Simulation summary

According to r2SCAN, Rb2LiTlF6 (space group Fm-3m) has a modulus of elasticity in shear of 21 GPa and a tensile modulus of 55 GPa.